Compound; System; Functional; Shortest distance from the molecule's Hf to an inhibitor's H [Å]; Height of the precursor's Hf above the undisturbed layer's top heavy atom [Å]; Net Bader charge of the adsorbed molecule [e]
clean (110) facet of W; "HfCl4 adsorbed on a full inhibitor layer of 1-octanethiol (bound by OctSH → C8H17S* + ½ H2; 6.1 per nm²), 1.48 nm² cell"; r2SCAN+rVV10; 2.84; 3.6; -0.01